DFT results

amorphous SiO2 with 4.1 OH/nm², band of the Si-O stretch of OH bonded to Si (mixed with the bend of OH bonded to Si; motion of the slab's own bonds; the higher in wavenumber of 2 such; 2 modes per cell) at the reacting site before the step O-H* + (O)2MoCl3* → (O)3MoCl2* + HCl (earlier: MoCl5 binds at O-H and loses Cl as HCl, then the grafted group loses Cl as HCl to another O-H), 1.5 nm² cell by rev-vdW-DF2 (remark: such values missed their lab check in r2SCAN+rVV10; one small patch, and a learned potential made the glass) -> harmonic vibrational frequency (intensity-weighted average) 899 cm-1